B1 CaSe, Eu at the Ca position (Eu$_{Ca}$), at the defect's most favorable μ limit
functional: r²SCAN+rVV10 with HSE06 band edges
energy of defect formation with the Fermi level at the gap centre: 0.08 eV

BaAuSF (No. 67), La at the Ba position (La$_{Ba}$), at the defect's most favorable μ limit
functional: r²SCAN with HSE06 band edges
remark: further charges may be stable
energy of defect formation with the Fermi level at the gap centre: 1.06 eV

SrLaAsSe (No. 160), C at the As position (C$_{As}$), at the defect's most favorable μ limit
functional: r²SCAN+rVV10 with HSE06 band edges
energy of defect formation with the Fermi level at the gap centre: 1.81 eV

Sr$_{2}$ScGaS$_{5}$ (No. 36), Pm at the Sr position (Pm$_{Sr}$), 4a site at x = 0, y = 0.13, z = 0.36, growth conditions giving the lowest defect formation energy
functional: r²SCAN with HSE06 band edges
remark: further charges may be stable
energy of defect formation with the Fermi level at the gap centre: -0.47 eV